## rhombohedral LiICl₂ (space group No. 166)
SevenNet-0 (machine-learned potential) results
remark: doubtful: it relaxed to a cell whose proportions differ from the given one's by over 8%
lowest optical phonon frequency at Γ (imaginary shown as negative): -125.2 cm⁻¹

## tetragonal GeSi₅ (space group No. 119), -0.5% biaxial strain parallel to (110)
GFN1-xTB (tight binding) results
lowest optical phonon frequency at Γ (imaginary shown as negative): 95.19 cm⁻¹